Simulation summary

| Crystal | Space group | Case | Theory | Remark | Result |
|---|---|---|---|---|---|
| tetragonal MgCd$_4$S$_3$Te$_2$ | I$\bar{4}$m2, tetragonal | - | AM05 | - | effective mass of electrons 0.12 mₑ |
| Mn$_3$P | - | thin film exposing the (001) face, approx. thickness 9 Å, Cr instead of the outermost Mn | PBEsol | doubtful | magnetic moment 0.57 Bohr magnetons per atom |
| cubic K$_2$MnF$_6$ | Fm$\bar{3}$m, cubic | Cs on the K site, sublattice concentration 1/8 | HSE06 | - | calculated largest gap near E$_F$ 5.802 eV; calculated gap between the highest occupied and lowest unoccupied levels 5.802 eV; net spin magnetization integrated over the cell 12 μB; largest single-site spin moment (m$_{max}$) 2.655 μB |
| tetragonal LaVO4 | I41/amd | - | HSE06 | - | elastic constant C$_{44}$ 38.16 GPa; ν$_{VRH}$ 0.356; v$_L$ (polycrystal) 5.989 km s⁻¹; aggregate shear-wave velocity V$_S$ 2.829 km s⁻¹; Θ$_D$ (elastic) 383.3 K |
| AuCrMn2N | #3 | substitutional Ag impurity at the Au site, 1 in 6 | PBEsol | - | substitution energy 0.77 eV |
| trigonal PdFeTe$_2$ | P$\bar{3}$m1, trigonal | - | r2SCAN | - | magnetic moment 0.74 Bohr magnetons per atom |
| orthorhombic Ag$_2$Cu$_7$ | Immm, orthorhombic | - | r2SCAN | - | cell volume per atom 12.8 Å^3/atom |
| monoclinic Mo$_7$Ag | C2/m, monoclinic | neutral vacancy on the Mo sublattice (site 2 of 4), calculated in a cell of 32 atoms | r2SCAN+rVV10 | - | density of states N(E) averaged over approximately E$_F$ ± 0.4 eV 0.703 states/eV per atom |
| InGaTe | - | thin film exposing the (11$\bar{2}$0) face, approx. thickness 8 Å, Y instead of the outermost In | r2SCAN | - | work function φ 4.11 eV |
| trigonal Sn$_{12}$GeSiO$_{16}$ | P3m1, trigonal | neutral vacancy on the O sublattice (site 6 of 8), calculated in a cell of 30 atoms | PBEsol | - | calculated largest gap near E$_F$ 0.613 eV; calculated gap between the highest occupied and lowest unoccupied levels 0.613 eV |
| triclinic Ca$_2$Zn$_2$As$_3$ | P$\bar{1}$, triclinic | neutral vacancy on the Ca sublattice (10-fold site), 28-atom supercell, elemental reference states | OFR2 | doubtful: it includes the strain energy of another functional's geometry | E$_f$ 3.91 eV |
| monoclinic YScMn$_2$CSi$_2$(010) | Cm, monoclinic | slab thickness = 7.4 Å | r2SCAN+rVV10 | - | work function φ 3.96 eV |
| CoGeTe | Pbca | neutral Co vacancy, 24-atom cell, from the pure elements | LDA | doubtful: it includes the strain energy of another functional's geometry | E$_f$ 1.92 eV |
| tetragonal SrNiGeN(100) | P4/nmm, tetragonal | slab thickness = 3.8 Å | r2SCAN | - | E$_{surf}$ 1.15 J/m² |
| tetragonal W$_4$Mo$_5$(110) | I4/mmm, tetragonal | slab thickness = 20.0 Å | SOGGA | - | calculated band gap E$_g$ 0.00 eV |
| MgLaY | - | thin film exposing the (100) face, slab thickness of about 8 Å | HSE06 | - | calculated band gap E$_g$ 0.00 eV |
| α-quartz SiO$_2$ | - | Re on the Si site, sublattice concentration 1/9 | r2SCAN0 | doubtful: differences from other cells or methods may come from unequal k-meshes, smearings or other settings | largest single-site spin moment (m$_{max}$) 0.877 μB |
| monoclinic Pd$_5$Ag$_2$(001) | C2/c, monoclinic | slab thickness = 3.6 Å | rev-vdW-DF2 | - | calculated band gap E$_g$ 0.00 eV |
| LiRuO3 | R3c | (11-20) surface, 7.5 Å film | PBEsol+DMFT | - | max. long-lived d moment (PM state) 0.685 μB; maximum instantaneous local moment of a d shell 1.796 μB; quasiparticle mass enhancement 1/Z 1.535 |
| tetragonal CoPtNiAl$_3$ | P4/mmm, tetragonal | Pd on the Ni site, sublattice concentration 1/8 | MS1 | doubtful: it includes the strain energy of another functional's geometry | substitution energy -0.40 eV |
| tetragonal CaSiN$_2$(110) | I$\bar{4}$2d, tetragonal | slab thickness = 5.5 Å | PBEsol | - | E$_{surf}$ 1.59 J/m² |
| rhombohedral TiP$_2$S$_6$ | R3, rhombohedral | neutral Li interstitial, 36-atom supercell, elemental reference states | PBEsol | doubtful: it includes the strain energy of another functional's geometry | E$_f$ -2.07 eV |
| In7GaSe8 | Cm | sheet, 2 layers | rVV10 | - | calculated minimum direct band gap 0.804 eV |
| monoclinic In$_6$NP$_3$As$_2$ | Cm, monoclinic | neutral vacancy on the In sublattice (site 1 of 6), 36-atom supercell, elemental reference states | r2SCAN | doubtful | E$_f$ 2.90 eV |